Simulation summary

RbInAs in C2/m by PBEsol -> mean electron effective mass 0.18 m_e
H6VO3F3 in R3m, at p = 3 GPa by v2-sregTM (remark: doubtful) -> mean electron effective mass 8.18 m_e
RaSrO4 in C2/m, at p = 12 GPa by r2SCAN -> mean electron effective mass 0.54 m_e
SrAg2SiO3Se in P1 by TPSS -> mean electron effective mass 0.24 m_e
PbCdS2 in P3m1, at p = 2 GPa by PBEsol -> mean electron effective mass 0.38 m_e
CCl2F3I in Cmce by rVV10 (remark: doubtful) -> mean electron effective mass 3.38 m_e
GaAlPSb in Pmc21 by WC (remark: doubtful: the gap is so narrow that the bands may be inverted) -> mean electron effective mass 0.12 m_e
GaSF in P3m1, at p = 1 GPa by HSE06+D3 -> mean electron effective mass 0.27 m_e
CaSn2Te3 in P-3m1, (0001) biaxial strain, ε∥ = +2%, ε⊥ = 0 by r2SCAN -> mean electron effective mass 0.19 m_e
CaSc2Te4 in I422 by r2SCAN -> mean electron effective mass 1.02 m_e
C6H8Br2N2Ni in P2/c, on the lattice of C6H8Cl2N2Ni by rVV10 -> mean electron effective mass 1.66 m_e
Li5PTe in P4/mmm by r2SCAN -> mean electron effective mass 0.43 m_e
SrMoS4 in I41/amd, ε_biax = +3% in the (001) plane by HSE06 -> mean electron effective mass 0.63 m_e
MnB2GeO6 in R-3, moments aligned ferromagnetically by HISS (remark: doubtful) -> mean electron effective mass 0.71 m_e
CsRbOsO4 in I-4, I-4 ordered phase, 78% dissimilar pairs by r2SCAN -> mean electron effective mass 3.38 m_e
C7H11NO5 in P-1, uniaxially strained by +2% along [010] by r2SCAN+D3(BJ) (remark: doubtful) -> mean electron effective mass 6.67 m_e
Bi2Sb2Te3S3 in Pm by r2SCAN+rVV10 (remark: doubtful: the gap is so narrow that the bands may be inverted) -> mean electron effective mass 0.16 m_e
ScHI2 in R3m, under +3% shear between [1-100] and [0001] by mBJ (remark: doubtful) -> mean electron effective mass 1.41 m_e
Rb4KH5 in R-3m by PBEsol (remark: doubtful) -> mean electron effective mass 0.47 m_e
RTP (RbTiPO5), at p = 10 GPa by LDA+U (remark: doubtful) -> mean electron effective mass 2.14 m_e
BaSr3Zr4O12 in P-42m, ε_biax = -0.5% in the (001) plane by PBEsol -> mean electron effective mass 0.69 m_e
Na2SnBrI3 in I4mm, at p = 1.5 GPa by vdW-DF-C09 -> mean electron effective mass 0.11 m_e
Ba2Mg2As2O in I4/mmm by MS-PBEl -> mean electron effective mass 0.20 m_e
SnSi4C5 in R3m by GFN1-xTB (tight binding) -> mean electron effective mass 0.62 m_e